Computed values

Task: estimate the r2SCAN result for Hg2AgYb3Ge3 (Amm2, #38).
Answer: volume 22 Å³ per atom

Q: What does HSE06 give for the Cu3SbTe4(010) surface (Pmn2_1, #31) (14.6 Å thick) (remark: doubtful: it includes the strain energy of another functional's geometry)?
A: The surface energy is 0.3 J/m².

Task: estimate the PBEsol result for Pd5CrTe (P4/mmm, #123) (remark: not the ground state).
Answer: density of states within about 0.4 eV of the Fermi level 0.837 states/eV per atom, spin polarisation near the Fermi level 62.79 % and largest spin moment on one atom 3.252 μB

Task: estimate the PBEsol result for arsenic replacing oxygen (AsO) (4-fold site) in hexagonal yttria (P-3m1, #164) (As doping level: 3.7%).
Answer: net spin moment of the cell 1 μB and largest spin moment on one atom 0.365 μB

Task: estimate the r2SCAN result for ordered Sc2CS0.5Te0.25Se0.25 (Imm2, #44).
Answer: volume 16 Å³ per atom

Q: What does HSE06 give for Cl substituting for Br in Cs2NpBr6 (Fm-3m) (1 in 24) (remark: not the ground state)?
A: The net spin moment of the cell is 12 μB and the largest spin moment on one atom is 3.199 μB.

Task: estimate the PBEsol+DMFT result for a (110)-cut slab of Ti2CO (about 8 Å thick, with vanadium in place of the outermost titanium).
Answer: largest lasting moment of a d shell in the paramagnet 0.547 μB, largest instantaneous moment of a d shell 1.918 μB and mass enhancement of the quasiparticles 1.504

Q: What does HSE06 give for In2Se5 (I4/m)?
A: The theoretical band gap is 2.0 eV.